Simulation summary

W_Ga-H complex near the a-SiO2/a-InGaZnO4 interface, 0.3 Å into the amorphous InGaZnO4 from interface 1 by HSE06 hybrid DFT (remark: one site in one model; the passivant doesn't stay bonded at the defect; its depth differs with its charge; this method missed its lab check) -> isotropic W-183 hyperfine coupling of the atom with the most spin (charge state +2) -82.6 MHz